Mo2C (molybdenum carbide) (P-31m), Fe(Mo), substitution level 1/18; DFT-HSE06; DOS within ~0.4 eV of E_F 0.454 states/eV per atom; electron spin polarization in an energy window around E_F -2.58 %; cell spin magnetic moment 3.531 μB; max. atomic spin moment m_s 3.240 μB
W2N3 (tungsten nitride) (Cm); BEEF-vdW (remark: doubtful: the average over energy may be far from the value at the Fermi level itself, and can even change the other way); DOS within ~0.4 eV of E_F 0.102 states/eV per atom